Calculations on Zn3Cd3SnGe5As12 [P1] with DFT (PBEsol) yield an atomic volume of 24.1 Å3/atom.
With N12-SX, we obtain for Ba₂CaS₃(1 0 0) [Immm] (8.6 Å slab) an ionization potential of 4.45 eV.